First-principles data

An O atom (bonded to 1 In, 1 Ga and 1 Zn; 3.54 Å from the defect) at interstitial H (charge -1; as H on metal; nearest metals Ga at 1.6 Å, Zn at 2.1 Å, Ga at 3.2 Å, Zn at 3.4 Å and In at 3.7 Å) in low-density amorphous structure of InGaZnO4 at 4.75 grams per cubic centimetre was studied in LAK on r2SCAN geometries (remark: such values missed their lab check; a learned potential made the glass; usually not the lowest form at this charge), where its quadrupole coupling C_Q of ¹⁷O equals 4.22 MHz.